Calculated properties

formula & symmetry & functional & shear elastic modulus [GPa] & modulus of elasticity [GPa] \\
\hline
ReB2-type MnB2 & P63/mmc & r²SCAN & 239 & 549 \\